Crystal & Symmetry & Case & Method & Lattice constant a [Å] & Lattice constant c [Å] & Mean distance from the doped site to its 6 nearest neighbours [Å] & Change in volume per atom [%] \\
\hline
NiAs-type ScTe & P63/mmc & Mg substituting for Sc, 12.5% Mg & r²SCAN & 4.220 & 6.743 & 2.953 & 0.761 \\